* bromellite (beryllium oxide), -0.5% biaxial strain parallel to (0001): GGA-PBEsol strain normal to the (0001) plane 0.191 %